Calculated properties

| Compound | Space group | Functional | Remark | Net moment [μB/atom] |
|---|---|---|---|---|
| AlGe₅Bi₂ | Cm | r2SCAN+rVV10 | - | 0.00 |
| Ti₃Fe₃BeSi₂ (titanium iron beryllium silicide) | P6̄2m | r2SCAN | - | 0.00 |
| FeSc₃O₆ (iron scandium oxide) | R3̄ | r2SCAN+U | - | 0.00 |
| CuNi₃O₄ (copper nickel oxide) | Cmmm | HSE06 | the magnetic order is undecided | 0.00 |
| VMoC | Pna21 | r2SCAN | - | 0.00 |
| AuCrF₃ (gold chromium fluoride) | P1 | r2SCAN+U | the magnetic order is undecided | 0.05 |
| L10 NiCu | P4/mmm | r2SCAN | - | 0.18 |
| Mn3C6N8S3 | P-6 | r2SCAN+rVV10 | the magnetic order is undecided | 0.25 |
| PbBi₂MgO₈ (lead bismuth magnesium oxide) | P4̄2₁m | r2SCAN | - | 0.00 |
| ScMn₃P₃ (scandium manganese phosphide) | Cm | r2SCAN+rVV10 | - | 0.25 |
| V7CrGa4N4 | Pm | r2SCAN | the magnetic order is undecided | 0.00 |
| 3C-SiC | - | r2SCAN+rVV10 | - | 0.00 |
| TlRuO₄ (thallium ruthenium oxide) | P4₂/mmc | r2SCAN | - | 0.00 |
| RbBaNiIrO₆ | R3̄m | r2SCAN+U | - | 0.00 |
| Bi₂Co₂O₅ (bismuth cobalt oxide) | Pccn | r2SCAN+U+rVV10 | - | 0.00 |
| Fr₂RbScF₆ (francium rubidium scandium fluoride) | Fm3̄m | r2SCAN | - | 0.00 |